Crystal & Space group & Method & Result \\
\hline
CuGa8 & #139 & r²SCAN & real part of the relative permittivity at 633 nm -58; optical dielectric constant (imaginary part, 633 nm) 21 \\
Ca4AlSn3 & #25 & r²SCAN & stiffness coefficient c44 18.3 GPa; stiffness coefficient c55 29.4 GPa; stiffness coefficient c66 35.4 GPa \\
Li4ZrTiO6 & #5 & r2SCAN shifted to the HSE06 gap & n(589 nm, E ⊥ ab) 1.95; n (E ∥ b, λ = 589 nm) 2.04; a-axis refractive index at 589 nm 2.05 \\
NH4TiOF3 & #28 & r2SCAN+rVV10 & electron effective mass along the c axis 1.3 m_e; electron effective mass along a 1.4 m_e \\